Relaxed structures from a DFT study of SiH4 adsorbed on Co/Si-terminated CoSi(100) precovered with 13.7 Si per nm²

They can include metastable forms and reference structures, such as a clean host or a free molecule. Learned potentials proposed many of the starting structures, and made any amorphous part.

A slab (Co48H4Si65), relaxed in rev-vdW-DF2 with the first 48 atoms held:
117
Lattice="12.4992 0 0 -3.1248 9.3744 0 0 0 27.5" pbc="T T F"
Co 0 2.219 6
Co 6.25 2.219 6
Co 3.125 5.344 6
Co 9.374 5.344 6
Co 0 8.469 6
Co 6.25 8.469 6
Si 0.983 0 6.055
Si 7.232 0 6.055
Si 4.107 3.125 6.055
Si 10.357 3.125 6.055
Si 0.983 6.25 6.055
Si 7.232 6.25 6.055
Si 4.687 0.58 6.874
Si 10.937 0.58 6.874
Co 2.468 1.562 6.929
Co 8.718 1.562 6.929
Si 1.562 3.704 6.874
Si 7.812 3.704 6.874
Co -0.657 4.687 6.929
Co 5.593 4.687 6.929
Si -1.562 6.829 6.874
Si 4.687 6.829 6.874
Co 2.468 7.812 6.929
Co 8.718 7.812 6.929
Co 4.687 2.468 8.21
Co 10.937 2.468 8.21
Co 1.562 5.593 8.21
Co 7.812 5.593 8.21
Co -1.562 8.718 8.21
Co 4.687 8.718 8.21
Si 0.58 1.562 8.264
Si 6.829 1.562 8.264
Si 3.704 4.687 8.264
Si 9.954 4.687 8.264
Si 0.58 7.812 8.264
Si 6.829 7.812 8.264
Co 5.344 0 9.138
Co 11.594 0 9.138
Si 3.125 0.983 9.084
Si 9.374 0.983 9.084
Co 2.219 3.125 9.138
Co 8.469 3.125 9.138
Si 0 4.107 9.084
Si 6.25 4.107 9.084
Co -0.906 6.25 9.138
Co 5.344 6.25 9.138
Si 3.125 7.232 9.084
Si 9.374 7.232 9.084
Co 0.012 2.221 10.406
Co 6.267 2.22 10.406
Co 3.124 5.334 10.437
Co 9.372 5.336 10.434
Co -0.006 8.461 10.431
Co 6.243 8.455 10.429
Si 0.985 0.014 10.505
Si 7.237 0.012 10.505
Si 4.12 3.125 10.471
Si 10.363 3.135 10.481
Si 0.98 6.243 10.486
Si 7.231 6.24 10.479
Si 4.695 0.584 11.262
Si 10.939 0.588 11.262
Si 1.556 3.689 11.297
Si 7.809 3.68 11.304
Co -0.651 4.705 11.348
Si 4.681 6.846 11.297
Si -1.572 6.856 11.294
Co 2.491 7.808 11.31
Co 8.737 7.799 11.309
Co 2.448 1.575 11.362
Co 8.695 1.572 11.374
Co 5.609 4.697 11.35
Co 4.721 2.451 12.582
Co 10.962 2.465 12.586
Si 3.737 4.612 12.678
Co 1.522 5.502 12.653
Co 7.804 5.493 12.661
Si 0.609 7.762 12.732
Si 6.844 7.757 12.718
Co 4.72 8.744 12.726
Co -1.531 8.773 12.728
Si 0.593 1.607 12.844
Si 9.993 4.641 12.752
Si 6.854 1.587 12.859
Co 8.47 9.269 13.423
Si 3.238 0.921 13.452
Si 9.488 0.922 13.46
Co -0.963 6.297 13.498
Co 5.286 6.285 13.549
Si 9.33 7.139 13.456
Si 3.08 7.184 13.461
Co 2.218 9.282 13.45
Si 6.185 4.037 13.591
Si -0.029 4.067 13.588
Co 2.267 3.084 13.688
Co 8.477 3.109 13.723
Si 2.745 5.228 14.817
Si 8.38 5.229 14.921
Si -0.86 7.93 15.122
Si 5.42 7.913 15.146
Si 0.454 0.118 15.199
Si 3.546 9.371 15.268
Si 7.388 9.301 15.524
Si 9.728 2.204 15.617
Si 3.46 2.259 15.614
Si -1.861 5.793 15.633
Si 1.119 9.315 15.559
Si 7.425 2.219 15.689
Si 1.152 2.374 15.687
Si -0.87 3.634 15.81
Si 6.145 5.705 15.76
Si 5.461 3.503 15.923
H 0.978 6.431 17.507
H 3.346 6.834 17.938
H 2.407 4.602 18.246
Si 2.142 6.066 18.366
H 1.821 6.394 19.787

A slab (Co48H4Si65), relaxed in rev-vdW-DF2 with the first 48 atoms held:
117
Lattice="12.4992 0 0 -3.1248 9.3744 0 0 0 27.5" pbc="T T F"
Co 0 2.219 6
Co 6.25 2.219 6
Co 3.125 5.344 6
Co 9.374 5.344 6
Co 0 8.469 6
Co 6.25 8.469 6
Si 0.983 0 6.055
Si 7.232 0 6.055
Si 4.107 3.125 6.055
Si 10.357 3.125 6.055
Si 0.983 6.25 6.055
Si 7.232 6.25 6.055
Si 4.687 0.58 6.874
Si 10.937 0.58 6.874
Co 2.468 1.562 6.929
Co 8.718 1.562 6.929
Si 1.562 3.704 6.874
Si 7.812 3.704 6.874
Co -0.657 4.687 6.929
Co 5.593 4.687 6.929
Si -1.562 6.829 6.874
Si 4.687 6.829 6.874
Co 2.468 7.812 6.929
Co 8.718 7.812 6.929
Co 4.687 2.468 8.21
Co 10.937 2.468 8.21
Co 1.562 5.593 8.21
Co 7.812 5.593 8.21
Co -1.562 8.718 8.21
Co 4.687 8.718 8.21
Si 0.58 1.562 8.264
Si 6.829 1.562 8.264
Si 3.704 4.687 8.264
Si 9.954 4.687 8.264
Si 0.58 7.812 8.264
Si 6.829 7.812 8.264
Co 5.344 0 9.138
Co 11.594 0 9.138
Si 3.125 0.983 9.084
Si 9.374 0.983 9.084
Co 2.219 3.125 9.138
Co 8.469 3.125 9.138
Si 0 4.107 9.084
Si 6.25 4.107 9.084
Co -0.906 6.25 9.138
Co 5.344 6.25 9.138
Si 3.125 7.232 9.084
Si 9.374 7.232 9.084
Co 0.012 2.221 10.406
Co 6.267 2.22 10.406
Co 3.124 5.334 10.437
Co 9.372 5.336 10.434
Co -0.006 8.461 10.431
Co 6.243 8.455 10.429
Si 0.985 0.014 10.505
Si 7.237 0.012 10.505
Si 4.12 3.125 10.471
Si 10.363 3.135 10.481
Si 0.98 6.243 10.486
Si 7.231 6.24 10.479
Si 4.695 0.584 11.262
Si 10.939 0.588 11.262
Si 1.556 3.689 11.297
Si 7.809 3.68 11.304
Co -0.651 4.705 11.348
Si 4.681 6.846 11.297
Si -1.572 6.856 11.294
Co 2.491 7.808 11.31
Co 8.737 7.799 11.309
Co 2.448 1.575 11.362
Co 8.695 1.572 11.374
Co 5.609 4.697 11.35
Co 4.721 2.451 12.582
Co 10.962 2.465 12.586
Si 3.737 4.612 12.678
Co 1.523 5.502 12.653
Co 7.804 5.494 12.661
Si 0.609 7.762 12.732
Si 6.844 7.757 12.718
Co 4.72 8.744 12.726
Co -1.53 8.773 12.728
Si 0.593 1.607 12.844
Si 9.993 4.641 12.752
Si 6.854 1.587 12.859
Co 8.47 9.269 13.423
Si 3.238 0.921 13.452
Si 9.489 0.922 13.46
Co -0.963 6.297 13.498
Co 5.286 6.285 13.549
Si 9.33 7.139 13.456
Si 3.08 7.184 13.461
Co 2.219 9.282 13.45
Si 6.186 4.037 13.591
Si -0.029 4.067 13.588
Co 2.267 3.084 13.688
Co 8.477 3.109 13.723
Si 2.745 5.228 14.817
Si 8.381 5.229 14.921
Si -0.859 7.93 15.122
Si 5.421 7.913 15.146
Si 0.454 0.118 15.199
Si 3.546 9.371 15.268
Si 7.388 9.301 15.525
Si 9.728 2.205 15.617
Si 3.46 2.259 15.614
Si -1.861 5.793 15.633
Si 1.119 9.315 15.559
Si 7.426 2.22 15.689
Si 1.153 2.374 15.687
Si -0.87 3.635 15.81
Si 6.146 5.705 15.76
Si 5.461 3.504 15.923
H 0.994 6.423 17.521
H 3.365 6.84 17.925
H 2.44 4.606 18.258
Si 2.169 6.069 18.371
H 1.862 6.405 19.793

A slab (Co48H4Si65), relaxed in rev-vdW-DF2 with the first 48 atoms held:
117
Lattice="12.4992 0 0 -3.1248 9.3744 0 0 0 27.5" pbc="T T F"
Co 0 2.219 6
Co 6.25 2.219 6
Co 3.125 5.344 6
Co 9.374 5.344 6
Co 0 8.469 6
Co 6.25 8.469 6
Si 0.983 0 6.055
Si 7.232 0 6.055
Si 4.107 3.125 6.055
Si 10.357 3.125 6.055
Si 0.983 6.25 6.055
Si 7.232 6.25 6.055
Si 4.687 0.58 6.874
Si 10.937 0.58 6.874
Co 2.468 1.562 6.929
Co 8.718 1.562 6.929
Si 1.562 3.704 6.874
Si 7.812 3.704 6.874
Co -0.657 4.687 6.929
Co 5.593 4.687 6.929
Si -1.562 6.829 6.874
Si 4.687 6.829 6.874
Co 2.468 7.812 6.929
Co 8.718 7.812 6.929
Co 4.687 2.468 8.21
Co 10.937 2.468 8.21
Co 1.562 5.593 8.21
Co 7.812 5.593 8.21
Co -1.562 8.718 8.21
Co 4.687 8.718 8.21
Si 0.58 1.562 8.264
Si 6.829 1.562 8.264
Si 3.704 4.687 8.264
Si 9.954 4.687 8.264
Si 0.58 7.812 8.264
Si 6.829 7.812 8.264
Co 5.344 0 9.138
Co 11.594 0 9.138
Si 3.125 0.983 9.084
Si 9.374 0.983 9.084
Co 2.219 3.125 9.138
Co 8.469 3.125 9.138
Si 0 4.107 9.084
Si 6.25 4.107 9.084
Co -0.906 6.25 9.138
Co 5.344 6.25 9.138
Si 3.125 7.232 9.084
Si 9.374 7.232 9.084
Co 0.012 2.221 10.406
Co 6.267 2.22 10.406
Co 3.124 5.334 10.437
Co 9.372 5.336 10.434
Co -0.006 8.461 10.431
Co 6.243 8.455 10.429
Si 0.985 0.014 10.505
Si 7.237 0.012 10.505
Si 4.12 3.125 10.471
Si 10.363 3.135 10.481
Si 0.98 6.243 10.486
Si 7.231 6.24 10.479
Si 4.695 0.584 11.262
Si 10.939 0.588 11.262
Si 1.556 3.689 11.297
Si 7.809 3.68 11.304
Co -0.651 4.705 11.348
Si 4.681 6.846 11.297
Si -1.572 6.856 11.294
Co 2.491 7.808 11.31
Co 8.737 7.799 11.309
Co 2.448 1.575 11.362
Co 8.695 1.572 11.374
Co 5.609 4.697 11.35
Co 4.721 2.451 12.582
Co 10.963 2.465 12.586
Si 3.737 4.611 12.678
Co 1.523 5.502 12.653
Co 7.804 5.493 12.661
Si 0.609 7.762 12.732
Si 6.844 7.757 12.718
Co 4.72 8.744 12.726
Co -1.53 8.773 12.728
Si 0.593 1.607 12.844
Si 9.993 4.641 12.752
Si 6.854 1.587 12.859
Co 8.47 9.269 13.423
Si 3.238 0.921 13.452
Si 9.488 0.922 13.46
Co -0.963 6.297 13.498
Co 5.286 6.285 13.549
Si 9.33 7.139 13.456
Si 3.08 7.184 13.461
Co 2.219 9.282 13.45
Si 6.186 4.037 13.591
Si -0.029 4.067 13.588
Co 2.267 3.084 13.688
Co 8.477 3.109 13.723
Si 2.746 5.228 14.817
Si 8.381 5.229 14.921
Si -0.859 7.93 15.122
Si 5.421 7.913 15.146
Si 0.454 0.118 15.199
Si 3.546 9.372 15.268
Si 7.388 9.301 15.524
Si 9.729 2.205 15.616
Si 3.46 2.26 15.614
Si -1.861 5.793 15.633
Si 1.119 9.315 15.559
Si 7.426 2.22 15.689
Si 1.153 2.374 15.688
Si -0.87 3.635 15.811
Si 6.146 5.706 15.759
Si 5.461 3.504 15.924
H 1 6.44 17.506
H 3.372 6.833 17.926
H 2.422 4.609 18.253
Si 2.165 6.075 18.364
H 1.852 6.415 19.784

A slab (Co48H4Si65), relaxed in rev-vdW-DF2 with the first 48 atoms held:
117
Lattice="12.4992 0 0 -3.1248 9.3744 0 0 0 27.5" pbc="T T F"
Co 0 2.219 6
Co 6.25 2.219 6
Co 3.125 5.344 6
Co 9.374 5.344 6
Co 0 8.469 6
Co 6.25 8.469 6
Si 0.983 0 6.055
Si 7.232 0 6.055
Si 4.107 3.125 6.055
Si 10.357 3.125 6.055
Si 0.983 6.25 6.055
Si 7.232 6.25 6.055
Si 4.687 0.58 6.874
Si 10.937 0.58 6.874
Co 2.468 1.562 6.929
Co 8.718 1.562 6.929
Si 1.562 3.704 6.874
Si 7.812 3.704 6.874
Co -0.657 4.687 6.929
Co 5.593 4.687 6.929
Si -1.562 6.829 6.874
Si 4.687 6.829 6.874
Co 2.468 7.812 6.929
Co 8.718 7.812 6.929
Co 4.687 2.468 8.21
Co 10.937 2.468 8.21
Co 1.562 5.593 8.21
Co 7.812 5.593 8.21
Co -1.562 8.718 8.21
Co 4.687 8.718 8.21
Si 0.58 1.562 8.264
Si 6.829 1.562 8.264
Si 3.704 4.687 8.264
Si 9.954 4.687 8.264
Si 0.58 7.812 8.264
Si 6.829 7.812 8.264
Co 5.344 0 9.138
Co 11.594 0 9.138
Si 3.125 0.983 9.084
Si 9.374 0.983 9.084
Co 2.219 3.125 9.138
Co 8.469 3.125 9.138
Si 0 4.107 9.084
Si 6.25 4.107 9.084
Co -0.906 6.25 9.138
Co 5.344 6.25 9.138
Si 3.125 7.232 9.084
Si 9.374 7.232 9.084
Co 0.012 2.221 10.406
Co 6.267 2.22 10.406
Co 3.124 5.334 10.437
Co 9.372 5.336 10.434
Co -0.005 8.461 10.431
Co 6.243 8.455 10.429
Si 0.985 0.014 10.505
Si 7.237 0.012 10.505
Si 4.12 3.125 10.47
Si 10.363 3.135 10.481
Si 0.979 6.243 10.486
Si 7.231 6.24 10.479
Si 4.695 0.584 11.262
Si 10.939 0.588 11.262
Si 1.556 3.689 11.297
Si 7.809 3.68 11.305
Co -0.651 4.705 11.348
Co 5.609 4.697 11.35
Si 4.681 6.846 11.297
Si -1.572 6.856 11.294
Co 2.491 7.808 11.31
Co 8.737 7.799 11.309
Co 2.448 1.575 11.362
Co 8.695 1.571 11.374
Co 4.721 2.451 12.581
Co 10.963 2.465 12.586
Si 3.737 4.612 12.678
Co 1.522 5.502 12.653
Co 7.804 5.493 12.661
Si 0.61 7.762 12.732
Si 6.844 7.757 12.718
Co 4.72 8.744 12.725
Co -1.53 8.774 12.728
Si 0.593 1.607 12.844
Si 9.993 4.641 12.752
Si 6.854 1.587 12.86
Co 8.47 9.268 13.423
Si 3.238 0.921 13.452
Si 9.488 0.922 13.46
Co -0.962 6.297 13.498
Co 5.286 6.286 13.549
Si 9.331 7.139 13.456
Si 3.08 7.184 13.461
Co 2.219 9.282 13.451
Si 6.185 4.037 13.591
Si -0.029 4.067 13.589
Co 2.267 3.084 13.688
Co 8.477 3.11 13.722
Si 2.745 5.229 14.818
Si 8.381 5.229 14.921
Si -0.859 7.931 15.122
Si 5.42 7.914 15.146
Si 0.454 0.118 15.199
Si 3.545 9.372 15.269
Si 7.387 9.303 15.525
Si 9.727 2.206 15.617
Si 3.459 2.261 15.614
Si -1.861 5.794 15.633
Si 1.118 9.316 15.559
Si 7.424 2.22 15.689
Si 1.151 2.374 15.686
Si -0.87 3.635 15.811
Si 6.146 5.706 15.758
Si 5.46 3.505 15.925
H 1.007 6.441 17.556
H 3.388 6.84 17.925
H 2.451 4.612 18.267
Si 2.192 6.077 18.387
H 1.91 6.413 19.814

A slab (Co48H4Si65), relaxed in rev-vdW-DF2 with the first 48 atoms held:
117
Lattice="12.4992 0 0 -3.1248 9.3744 0 0 0 27.5" pbc="T T F"
Co 0 2.219 6
Co 6.25 2.219 6
Co 3.125 5.344 6
Co 9.374 5.344 6
Co 0 8.469 6
Co 6.25 8.469 6
Si 0.983 0 6.055
Si 7.232 0 6.055
Si 4.107 3.125 6.055
Si 10.357 3.125 6.055
Si 0.983 6.25 6.055
Si 7.232 6.25 6.055
Si 4.687 0.58 6.874
Si 10.937 0.58 6.874
Co 2.468 1.562 6.929
Co 8.718 1.562 6.929
Si 1.562 3.704 6.874
Si 7.812 3.704 6.874
Co -0.657 4.687 6.929
Co 5.593 4.687 6.929
Si -1.562 6.829 6.874
Si 4.687 6.829 6.874
Co 2.468 7.812 6.929
Co 8.718 7.812 6.929
Co 4.687 2.468 8.21
Co 10.937 2.468 8.21
Co 1.562 5.593 8.21
Co 7.812 5.593 8.21
Co -1.562 8.718 8.21
Co 4.687 8.718 8.21
Si 0.58 1.562 8.264
Si 6.829 1.562 8.264
Si 3.704 4.687 8.264
Si 9.954 4.687 8.264
Si 0.58 7.812 8.264
Si 6.829 7.812 8.264
Co 5.344 0 9.138
Co 11.594 0 9.138
Si 3.125 0.983 9.084
Si 9.374 0.983 9.084
Co 2.219 3.125 9.138
Co 8.469 3.125 9.138
Si 0 4.107 9.084
Si 6.25 4.107 9.084
Co -0.906 6.25 9.138
Co 5.344 6.25 9.138
Si 3.125 7.232 9.084
Si 9.374 7.232 9.084
Co 0.012 2.221 10.406
Co 6.267 2.22 10.406
Co 3.124 5.335 10.438
Co 9.372 5.335 10.434
Co -0.005 8.461 10.432
Co 6.243 8.455 10.428
Si 0.986 0.014 10.505
Si 7.237 0.012 10.505
Si 4.12 3.126 10.472
Si 10.363 3.135 10.481
Si 0.98 6.243 10.486
Si 7.231 6.239 10.478
Si 4.696 0.584 11.263
Si 10.939 0.588 11.261
Si 1.558 3.69 11.297
Si 7.809 3.68 11.304
Co -0.651 4.705 11.347
Si 4.681 6.846 11.297
Si -1.572 6.856 11.293
Co 2.491 7.807 11.311
Co 8.738 7.798 11.307
Co 2.448 1.575 11.362
Co 8.695 1.572 11.373
Co 5.607 4.697 11.352
Co 4.722 2.451 12.583
Co 10.963 2.465 12.587
Si 3.736 4.614 12.688
Co 1.523 5.502 12.654
Co 7.805 5.494 12.659
Si 0.611 7.763 12.733
Si 6.844 7.756 12.717
Co 4.721 8.744 12.725
Co -1.529 8.774 12.727
Si 0.594 1.609 12.841
Si 9.993 4.641 12.751
Si 6.854 1.587 12.859
Co 8.471 9.27 13.416
Si 3.24 0.92 13.452
Si 9.487 0.923 13.457
Co -0.961 6.296 13.495
Si 9.332 7.139 13.454
Si 3.082 7.181 13.462
Co 2.22 9.28 13.452
Si 6.187 4.037 13.589
Si -0.029 4.067 13.587
Co 5.287 6.286 13.551
Co 2.267 3.085 13.69
Co 8.479 3.11 13.722
Si 2.721 5.23 14.832
Si 8.384 5.231 14.92
Si -0.857 7.924 15.124
Si 5.423 7.912 15.15
Si 0.464 0.117 15.185
Si 3.548 9.371 15.269
Si 7.39 9.304 15.512
Si 9.73 2.205 15.615
Si 3.464 2.26 15.612
Si -1.856 5.79 15.629
Si 1.122 9.312 15.561
Si 7.428 2.219 15.69
Si 1.157 2.371 15.691
Si -0.866 3.631 15.81
Si 6.153 5.708 15.763
Si 5.465 3.506 15.918
H 8.414 7.024 17.775
H -2.504 8.78 18.372
Si 8.783 8.031 18.813
H 7.653 8.983 19.011
H 9.073 7.328 20.097
